baddeleyite-type hafnium(IV) oxide, Cr at the Hf position, charge +1, spin 1/2, about C1 symmetry, nucleus: O with 1 Cr at 1.64 Å and 2 Hf at 2.40 to 2.52 Å, 1.64 Å from the atom with the most spin by HSE06 => principal ¹⁷O hyperfine value (smallest in size) -2.48 MHz, principal ¹⁷O hyperfine value (middle in size) 16.7 MHz, principal ¹⁷O hyperfine value (largest in size) 30.3 MHz, core-polarization part of the isotropic ¹⁷O hyperfine coupling -25.5 MHz
α-quartz silicon(IV) oxide, complex formed by N at the O position and interstitial H, charge +1, spin 1/2, about C1 symmetry, nucleus: O with 2 Si at 1.58 to 1.63 Å, 2.7 Å from the atom with the most spin by HSE06 => principal ¹⁷O hyperfine value (smallest in size) 4.49 MHz, principal ¹⁷O hyperfine value (middle in size) 4.63 MHz, principal ¹⁷O hyperfine value (largest in size) -14.3 MHz, core-polarization part of the isotropic ¹⁷O hyperfine coupling 5.02 MHz